Simulation summary

LiInTe2 [P-3m1] was studied in DFT (PBEsol), where its volume equals 26.2 A^3/atom.
Within PET-OMat-S (machine-learned potential), trigonal Cd2B [P-3m1, no. 164] is found to have a volume of 16.7 A^3/atom.
tetragonal LaYRu2Si2 [P4mm, no. 99] was studied in rev-vdW-DF2, where its DOS near EF (about ±0.2 eV) equals 0.732 states/eV per atom.
Within DFT (PBEsol), hexagonal Ca2Cu2AsSb [P-6m2, no. 187] (under biaxial strain of -1.2% in the (10-10) plane) is found to have a DOS near EF (about ±0.2 eV) of 0.180 states/eV per atom, an energy difference ΔE with respect to the unstrained lattice of 2.338 meV/atom and a mean in-plane normal stress in the tension-positive convention of -1.530 GPa.